Calculations on 2D SnTe (monolayer, SnS prototype) (at +2% strain along the zigzag axis with the other axis held, uniform polarization reversal at fixed lattice, s is the path length over all atoms) with r²SCAN+rVV10 (remark: not checked against measurements) yield an energy relative to the start at s = 0.06 Å of 1.4 meV per 4-atom cell, an energy relative to the start at s = 0.13 Å of 3.8 meV per 4-atom cell, an energy relative to the start at s = 0.2 Å of 5.1 meV per 4-atom cell, an energy relative to the start at s = 0.28 Å of 3.9 meV per 4-atom cell and an energy relative to the start at s = 0.36 Å of 2.3 meV per 4-atom cell.

Calculations on palladium at the gallium position (PdGa) in gallium nitride (charge q = 0, 2S = 3, n_def = 1×10²⁰ cm⁻³, direction-averaged) with r²SCAN + T-matrix and Boltzmann transport (remark: this method missed its lab check; leaves out scattering by the defect's spin or reorientation) yield a lattice thermal conductivity at 200 K of 180 W/(m K), a lattice thermal conductivity at 400 K of 96.0 W/(m K) and a lattice thermal conductivity at 600 K of 68.5 W/(m K).

Calculations on a Ga atom (bonded to 4 O; 2.94 Å from the defect) at an O vacancy holding one H (charge -1; as H on metal; the missing O was bonded to 2 In, 1 Ga and 1 Zn; nearest metals Zn at 2.0 Å, In at 2.2 Å, In at 2.3 Å, Ga at 2.5 Å and Ga at 3.3 Å) in amorphous 4:1:1 indium-gallium-zinc oxide with HSE06 on r²SCAN geometries (remark: such values missed their lab check; a learned potential made the glass; it may ionize in a larger cell; metals trap two of the electrons, and in HSE06 such forms are almost never as stable as charge +1) yield a quadrupole coupling C_Q of ⁷¹Ga of 15.0 MHz.

With rev-vdW-DF2, we obtain for CCHCHCHCHC* dissociation to 2 CHCHC* on the Si termination of Mo5Si3(110) (remark: this method missed its lab check) an activation barrier from the adsorbed reactant of 1.54 eV.

With r²SCAN+rVV10, we obtain for the reaction O-H* + InMe3 → O-InMe2* + CH4 (first ligand exchange) on α-quartz SiO2(10-10) hydroxylated with 7.6 vicinal silanols per square nanometre (in-plane supercell area 1.31 nm²) (remark: not checked against measurements) an adsorption energy before reaction (negative if bound) of -0.80 eV, a reaction energy (from the separated reactants to the separated products) of -2.16 eV, a reaction energy (from the separated reactants to the adsorbed products, before desorption) of -2.35 eV and a desorption energy of the gaseous product of 0.19 eV.

With ωB97M-V//ωB97X-D3(BJ), we obtain for the gas-phase dissociation W(vtms)(CO)4 → W(CO)4 + SiMe3(vinyl) (vtms: vinyltrimethylsilane) (remark: not checked against measurements) a bond dissociation energy at 0 K of 2.11 eV.

With DFT (r2SCAN), we obtain for InAlP2 (P-4m2) with Cd on 3.12% of the In sites (3.4×10²⁰ cm⁻³) (ordered alloy, periodic array of neutral dopants, at the undoped r2SCAN lattice, no spin-orbit coupling) (remark: the same calculation in HSE06 missed its lab check) an optical effective mass (undoped host with as many holes in rigid bands) of 0.589 m_e and a unscreened plasma energy (undoped host with as many holes in rigid bands) of 0.893 eV.

With DFT (r2SCAN), we obtain for an O atom (bonded to 3 In and 1 Zn; 2.69 Å from the defect) at an O vacancy holding one H (charge +1; as H on metal; the missing O was bonded to 2 In and 2 Zn; nearest metals Zn at 1.8 Å, Zn at 2.0 Å, In at 2.1 Å, In at 3.0 Å and In at 3.7 Å) in amorphous In-Zn-O with In:Zn = 2:1 (remark: not checked against measurements; a learned potential made the glass; includes a lasting rearrangement of the glass; without the cell's charged background, about 0.2 eV higher per unit of positive charge; with the core hole its sign may differ) an initial-state O 1s binding-energy shift (relative to its element's mean in the defect-free film) of 0.80 eV and an initial-state O 1s binding-energy shift (relative to the same atom without the defect) of 0.45 eV.

Calculations on an O atom (bonded to 3 In and 1 Zn; 3.99 Å from the defect) at an O vacancy holding two H (charge +2; as one H on metal and a hydroxyl; the missing O was bonded to 1 In and 2 Zn; nearest metals Zn at 1.9 Å, Zn at 2.0 Å, In at 2.1 Å, In at 3.3 Å and Ga at 3.4 Å) in amorphous In-Ga-Zn oxide (In:Ga:Zn = 3:1:2) with DFT (r2SCAN) (remark: such values missed their lab check; a learned potential made the glass) yield a quadrupole coupling C_Q of ¹⁷O of 0.86 MHz and a field-gradient asymmetry η of 0.87.

With PBEsol on HSE06 geometries, we obtain for interstitial H (charge +1; 4.0 Å into the amorphous Al2O3 from the interface at the Si face (0001) of 4H-SiC; nearest its centre are H at 0.0 Å, O at 1.0 Å and O at 2.2 Å) in a stack of Al2O3 on 4H-SiC(0001) (remark: atoms' shifts narrowly missed their lab check; one small model of the interface) an initial-state O 1s binding-energy shift caused by the defect (mean over 2 atoms 2.8 Å from the defect's centre, the lower in value of 2 sorts there) of 0.38 eV, an initial-state O 1s binding-energy shift caused by the defect (one atom 2.8 Å from the defect's centre, the higher in value of 2 sorts there) of 0.50 eV, an initial-state O 1s binding-energy shift caused by the defect (one atom 3.0 Å from the defect's centre, the lower in value of 2 sorts there) of 0.39 eV, an initial-state O 1s binding-energy shift caused by the defect (one atom 3.0 Å from the defect's centre, the higher in value of 2 sorts there) of 0.45 eV, an initial-state Al 2p binding-energy shift caused by the defect (one atom 3.0 Å from the defect's centre, the lower in value of 2 sorts there) of 0.38 eV and an initial-state Al 2p binding-energy shift caused by the defect (one atom 3.0 Å from the defect's centre, the higher in value of 2 sorts there) of 0.47 eV.

Calculations on diffusion of the pair of substitutional As and a vacancy on Si sites along the (103)[010] symmetric tilt grain boundary in C11b MoSi2 with DFT (PBEsol) (remark: not checked against measurements) yield a segregation energy from the same defect in bulk MoSi2 (negative if bound) of -1.34 eV.

Calculations on an O atom (bonded to 3 Ga; 2.42 Å from the defect) at an O vacancy (charge +2; the missing O was bonded to 4 Ga; nearest metals Ga at 2.0 Å, Ga at 2.1 Å, Ga at 2.5 Å, Ga at 2.7 Å and Ga at 3.1 Å) in amorphous-phase Ga2O3 with DFT (r2SCAN) (remark: not checked against measurements; a learned potential made the glass; without the cell's charged background, about 0.2 eV higher per unit of positive charge; with the core hole its sign may differ) yield an initial-state O 1s binding-energy shift (relative to its element's mean in the defect-free film) of 0.35 eV and an initial-state O 1s binding-energy shift (relative to the same atom without the defect) of 0.47 eV.

Calculations on a parallel-plate capacitor of wurtzite-type AlN(0001) with both Pt(111) plates grounded (8 cation planes thick, fcc Pt strained to fit the film, single domain, with 1/3 O added for each outermost cation at its top interface, polarized away from the top interface) with LDA on r²SCAN+rVV10 geometries (remark: not checked against measurements; an electrode reconstructed; an interface reacted) yield an out-of-plane electric field in the film (negative if it opposes the polarization) of 0.6 MV/cm.

With DFT (r2SCAN), we obtain for interstitial Rh in amorphous MgAl2O4 (net charge 0, mean of the cells) (remark: a learned potential made the glass) a Bader charge of Rh (at the start of migration) of -0.23 e, a net spin moment (at the start of migration) of 1 μB, a distance from Rh to its nearest atom (at the start of migration) of 2.08 Å and a strain energy of the glass (at the start of migration) of 1.06 eV.

Calculations on a surface Al atom (bonded to 3 N, and to N of the adsorbate; 1.9 Å below the adsorbate-free surface's top heavy atom) beside intact adsorbed aniline on AlN(0001) surface with three F atoms per four surface Al atoms (1.00 nm⁻² coverage) with PBEsol ΔSCF on r²SCAN+rVV10 geometries (remark: its lab check passed, but had no case like this; the slab has an unscreened polarization field; the slab's own field lowers the top's lines by roughly 0.55 eV against the substrate's; a bond of the surface opens) yield a core-level Al 2p3/2 binding-energy shift (relative to the substrate's own line) of 0.04 eV.

With r²SCAN+rVV10, we obtain for the reaction Nb-O + H2S → Nb-SH + H-O of one molecule with one Nb-O bond in amorphous Nb2O5 (at one 2.01 Å bond picked for a low transition state, with the attacked Nb bonded to 5 O, and the leaving O to 2 Nb at an angle of 151° to the bond) (remark: barely checked against measurements; a learned potential made the glass; other bonds change too; probably about 0.2 eV too low, to judge by coupled cluster on molecules; the search is unsure in glasses with a metal; the attacked bond doesn't fully break) a transition-state energy (relative to the free gas and the empty glass) of 0.09 eV and an activation barrier (from the molecule's lowest state beside the bond) of 0.40 eV.

With HSE06 on r²SCAN geometries, we obtain for an O atom (bonded to 2 In and 2 Zn; 2.82 Å from the defect) at interstitial H (charge -1; as H on metal; nearest metals Zn at 1.6 Å, In at 1.9 Å, Zn at 2.2 Å, In at 3.2 Å and In at 3.2 Å) in amorphous In-Zn-O with In:Zn = 1:1 (remark: such values missed their lab check; a learned potential made the glass; usually not the lowest form at this charge) a quadrupole coupling C_Q of ¹⁷O of 1.84 MHz.

Calculations on an O atom (bonded to 4 Zn; 2.83 Å from the defect) at an O vacancy (charge +2; the missing O was bonded to 4 Zn; nearest metals Zn at 2.3 Å, Zn at 2.4 Å, Zn at 2.6 Å, Zn at 3.3 Å and Zn at 3.4 Å) in amorphous Ga-Zn-O with Ga:Zn = 1:5 with DFT (r2SCAN) (remark: not checked against measurements; a learned potential made the glass; without the cell's charged background, about 0.2 eV higher per unit of positive charge; with the core hole its sign may differ) yield an initial-state O 1s binding-energy shift (relative to its element's mean in the defect-free film) of 0.18 eV and an initial-state O 1s binding-energy shift (relative to the same atom without the defect) of 0.49 eV.

With optB88-vdW//rev-vdW-DF2, we obtain for SiCl2N(CH3)2/Ti5Si3(0001) with mixed Si/Ti termination (remark: the same calculation in rev-vdW-DF2 missed its lab check; the program warned about an electronic state) a formation energy (against CH4(g), NH3(g), SiH4(g), HCl(g) and H2(g)) of -3.42 eV.

With HISS, we obtain for Bi on Si's site next to interstitial F in diamond cubic Si (space group Fd-3m) (net spin 0 μB at charge +2 and 1 μB at charge +1) (remark: one charge is never the lowest (negative U); the pair isn't bound at some charges; such barriers missed their lab check, and real ones can be far lower) a classical capture barrier from the configuration-coordinate curves (hole capture at charge +1) of 0.45 eV.

With binary-encounter-Bethe (BEB) theory on G0W0 levels//ωB97X-D3(BJ), we obtain for gaseous MgCl(OiPr) (name: chloro(isopropoxo)magnesium) (remark: not checked against measurements) a total electron-impact ionization cross section at 10 eV of 0.00311 Å², a total electron-impact ionization cross section at 12 eV of 0.482 Å², a total electron-impact ionization cross section at 15 eV of 2.45 Å², a total electron-impact ionization cross section at 20 eV of 6.38 Å², a total electron-impact ionization cross section at 30 eV of 11.7 Å² and a total electron-impact ionization cross section at 50 eV of 16.0 Å².

Calculations on an O atom (neighbours Ga at 1.85 Å (which has 4 O), Zn at 2.23 Å (5 O), In at 2.23 Å (3 O), In at 2.25 Å (5 O); 4.51 Å from the defect) at an O vacancy holding one H (charge 0; as H on metal; the missing O was bonded to 1 In and 3 Zn; nearest metals Zn at 1.9 Å, Zn at 2.1 Å, Zn at 2.3 Å, In at 2.5 Å and Ga at 3.7 Å) in a-InGaZnO4 (cooling rate 270 K/ps) with LAK on r²SCAN geometries (remark: not checked against measurements; a learned potential made the glass; the structure isn't a minimum in HSE06; this form is never the stable one in HSE06) yield an isotropic ¹⁷O hyperfine coupling of -101 MHz, a principal ¹⁷O hyperfine value (smallest in size) of -88.0 MHz, a principal ¹⁷O hyperfine value (middle in size) of -88.0 MHz and a principal ¹⁷O hyperfine value (largest in size) of -128 MHz.

With G0W0@ωB97X-D3(BJ)//ωB97X-D3(BJ), we obtain for gaseous PtF6 (name: platinum hexafluoride) (remark: not checked against measurements) a binding energy of occupied level 7 (counted from the highest, with levels of like energy grouped) of 16.0 eV, a binding energy of occupied level 8 (counted from the highest, with levels of like energy grouped) of 16.4 eV, a binding energy of occupied level 9 (counted from the highest, with levels of like energy grouped) of 17.1 eV, a binding energy of occupied level 10 (counted from the highest, with levels of like energy grouped) of 17.4 eV, a binding energy of occupied level 11 (counted from the highest, with levels of like energy grouped) of 18.9 eV and a binding energy of occupied level 12 (counted from the highest, with levels of like energy grouped) of 19.2 eV.

With r²SCAN+rVV10, we obtain for the reaction H2O → OH* + H* (dissociative adsorption) on clean monoclinic HfO2(-111) (A_cell = 1.31 nm²) a highest occupied level of the slab (before the step, relative to vacuum) of -6.86 eV, a lowest unoccupied level of the slab (before the step, relative to vacuum) of -2.34 eV and a change in the cell's outward dipole (at the transition state, from the surface before the step) of 0.15 e Å.

With r²SCAN with HSE06 band edges, we obtain for rhodium at the niobium position (RhNb) in ferroelectric lithium niobate (space group R3c) (under the most favourable growth conditions for the dopant, Δμ_Rh = -0.69 eV and Δμ_Nb = -7.72 eV relative to the elemental phases) (remark: a lower state may be missing; not checked against measurements) a formation energy with Fermi level at valence band top (charge -3) of 11.11 eV.

Calculations on an In atom (bonded to 5 O; 2.70 Å from the defect) at an O vacancy with one H 2.3 Å away (charge -1; as H on metal; the missing O was bonded to 1 In and 2 Zn; the metals nearest to the vacant site are Zn at 1.5 Å, Zn at 1.6 Å, In at 1.8 Å, In at 3.0 Å and In at 3.7 Å) in amorphous In-Zn-O with In:Zn = 5:1 with DFT (r2SCAN) (remark: not checked against measurements; a learned potential made the glass; it may ionize in a larger cell; metals trap two of the electrons, and in HSE06 such forms are almost never as stable as charge +1; without the cell's charged background, about 0.2 eV higher per unit of positive charge; with the core hole its sign may differ) yield an initial-state In 1s binding-energy shift (relative to its element's mean in the defect-free film) of 0.25 eV and an initial-state In 1s binding-energy shift (relative to the same atom without the defect) of -0.05 eV.

Calculations on interstitial Fe in amorphous HfO2 (q = -1, EF = Eg/2 above the VBM, average of the lowest-energy sites of all cells) with DFT (r2SCAN) (remark: not checked against measurements; a learned potential made the glass; charge or spin leaves the guest in some cells; the glass settled further in some cells) yield a solution energy (against bulk Fe) of 4.01 eV and a solution energy (against a free Fe atom) of -0.61 eV.

Calculations on gaseous Co(NH2)2Cl2 with PW6B95-D3(BJ)//ωB97X-D3(BJ) (remark: a ground state's spin is unsure) yield an energy of the quartet relative to the sextet of 1.0 kJ/mol and an energy of the doublet relative to the sextet of 27.6 kJ/mol.

Calculations on the gas-phase dissociative ionization e⁻ + MnCp(CO)(PF3) → Mn(CO)(PF3)⁺ + Cp + 2 e⁻ with ωB97M-V//ωB97X-D3(BJ) (remark: not checked against measurements; a ground state's spin is unsure) yield a thermochemical threshold energy at 0 K of 10.04 eV.

With transition-state theory on rev-vdW-DF2//r²SCAN+rVV10, we obtain for the reaction N-H* + AlMe3 → N-AlMe2* + CH4 (first ligand exchange) on NH-terminated TiN(111) with NH at every N site of the next layer (in-plane supercell area 0.93 nm²) (remark: r2SCAN+rVV10 missed its lab check on barriers) a log10 of the rate of crossing the barrier in s⁻¹ (from the gas at 1 Torr, per free site, 100 °C) of 0.5, a log10 of the rate of crossing the barrier in s⁻¹ (from the gas at 1 Torr, per free site, 200 °C) of 0.0, a log10 of the rate of crossing the barrier in s⁻¹ (from the gas at 1 Torr, per free site, 300 °C) of -0.3, a log10 of the rate of crossing the barrier in s⁻¹ (from the gas at 1 Torr, per free site, 400 °C) of -0.5, a log10 of the rate constant of crossing the barrier in s⁻¹ (from the adsorbed state, 100 °C) of 4.8 and a log10 of the rate constant of crossing the barrier in s⁻¹ (from the adsorbed state, 200 °C) of 6.4.

With DD-PBE0 on HSE06 geometries, we obtain for interstitial W in zinc-blende GaAs (space group F-43m) (charge +2, spin 1, about C3v symmetry, nucleus: As with 4 Ga at 2.50 to 2.53 Å and 1 W at 2.78 Å, 2.78 Å from the atom with the most spin, mean of 3 alike) (remark: the isotropic part lacks core polarization) an isotropic ⁷⁵As hyperfine coupling a of 0.09 MHz and an axial ⁷⁵As hyperfine coupling b (A∥ = a + 2b) of 17.2 MHz.

With HSE06 on r²SCAN geometries, we obtain for an In atom (bonded to 5 O at 2.02 to 2.18 Å) in amorphous In-Ga-Zn oxide (In:Ga:Zn = 10:1:1) (defect-free, quenched sample 5) (remark: such values missed their lab check, which had only other elements; a learned potential made the glass) a quadrupole coupling C_Q of ¹¹⁵In of -168 MHz.